Calculated properties

PdNi2Hf2 (P4/mbm, No. 127), (310) surface plane, treated as non-magnetic
functional: r2SCAN
surface energy: 2.11 J/m2

Ga7BiGd24O48 (Cm, No. 8), (11-1) surface plane
functional: r2SCAN
surface energy: 1.17 J/m2

WTiB (Cmcm, No. 63), (170) surface plane
functional: r2SCAN
surface energy: 3.31 J/m2

antiperovskite ZnCo3N, (100) surface plane
functional: r2SCAN
surface energy: 1.82 J/m2

Zn2Ti3N (P4_132, No. 213), (210) surface plane
functional: r²SCAN+rVV10
surface energy: 2.45 J/m2

Bi6O8S (R-3), (01-12) surface
functional: r2SCAN
surface energy: 0.29 J/m2

CaYAlO4 (CALYO) (Cmcm, No. 63), (021) surface plane
functional: r2SCAN
surface energy: 1.52 J/m2

Li2Cr2O7 (lithium dichromate) (C2/c, No. 15), (011) surface plane, treated as non-magnetic
functional: r2SCAN
surface energy: 0.23 J/m2

chalcopyrite magnesium germanium arsenide, (102) surface plane
functional: r²SCAN+rVV10
surface energy: 0.80 J/m2

Ta2HfN4 (Cmcm, No. 63), (130) surface plane
functional: r2SCAN
surface energy: 1.65 J/m2

NiSO4 (nickel sulfate) (Cmcm, No. 63), (111) surface plane
functional: r2SCAN
surface energy: 0.70 J/m2

Mn2Ga2Si (P-3m1), (02-21) surface
functional: r2SCAN
surface energy: 1.30 J/m2